First-principles data

* gas-phase fragmentation of the GaCl₂(NSi₂H₆)⁻ anion to Cl⁻ and neutral GaCl(NSi₂H₆): ωB97M-V//ωB97X-D3(BJ) (remark: not checked against measurements) energy change on dissociation at 0 K 2.39 eV